Simulation summary

Si-N bond breaking by H2O (aqueous, Si3N4 cluster model Si(NH2)2(OH)-NHSiH3), 2 further explicit waters, in pure water, associative path / ωB97M-V/SMD//B3LYP-D4 (remark: this method missed its lab check; the change with temperature is unreliable; ωB97M-V's Si-N barriers are far below those from measured etch rates) / ΔG‡ at 80 °C (maximum rise in G from the reactants or any prior minimum) 74.7 kJ mol⁻¹ / log10 of the pseudo-first-order Eyring rate constant per bond in s⁻¹ at 80 °C in pure water 1.8 / ΔG‡ at 160 °C (maximum rise in G from the reactants or any prior minimum) 89.6 kJ mol⁻¹ / log10 of the pseudo-first-order Eyring rate constant per bond in s⁻¹ at 160 °C in pure water 2.1
water attack on the Si(NH2)2-NH Si-N bond of the cyclic silicon nitride cluster Si(NH2)2NH(SiH2NH)3 in aqueous solution, 3 further explicit waters, in pure water, associative path / ωB97M-V/SMD//B3LYP-D4 (remark: this method missed its lab check; the change with temperature is unreliable; ωB97M-V's Si-N barriers are far below those from measured etch rates) / ΔG‡ at 80 °C (maximum rise in G from the reactants or any prior minimum) 95.1 kJ mol⁻¹ / log10 of the pseudo-first-order Eyring rate constant per bond in s⁻¹ at 80 °C in pure water -1.2 / ΔG‡ at 160 °C (maximum rise in G from the reactants or any prior minimum) 110.0 kJ mol⁻¹ / log10 of the pseudo-first-order Eyring rate constant per bond in s⁻¹ at 160 °C in pure water -0.3
the aqueous cleavage of the Si-Si bond of Si(SiH3)2F-SiH3 (a cluster model of silicon) by HF2⁻ with NH4⁺, 3 further explicit waters, etchant at 1 mol/L, its parts already together, associative path / ωB97M-V/SMD//B3LYP-D4 (remark: this method missed its lab check; the change with temperature is unreliable) / ΔG‡ at 80 °C (maximum rise in G from the reactants or any prior minimum) 96.9 kJ mol⁻¹ / common logarithm of the transition-state theory (TST) rate per bond per second with 1 molar pre-associated etchant at 80 °C -1.5
the aqueous cleavage of the Si-O bond of SiF3-OHf(OH)3 (a cluster model of a silicate of Hf) by F⁻, 3 further explicit waters, etchant at 1 mol/L, associative path / ωB97M-V/SMD//B3LYP-D4 (remark: this method missed its lab check; the change with temperature is unreliable; the metal has fewer neighbors than in many solids, so may react far more easily than its film; the metal may hold too few waters; forms with a further bridge, which can be much lower, were left out) / ΔG‡ at 80 °C (maximum rise in G from the reactants or any prior minimum) 43.5 kJ mol⁻¹ / log10(k_Eyring/s⁻¹) per bond at 80 °C with 1 mol/L etchant 6.4